Crystal & Method & Remark & Activation energy E$_{a}$ (reference: reactants adsorbed separately) [eV] \\
\hline
surface reaction CH$_{2}$CO(ads) + O(ads) → CHCO(ads) + OH(ads) on W(110) & rev-vdW-DF2 & this method missed its lab check & 1.55 \\